Q: What does LDA give for Al4 Co3 Pt1 (R3) (remark: doubtful: it includes the strain energy of another functional's geometry)?
A: The formation enthalpy is -0.6 eV per atom.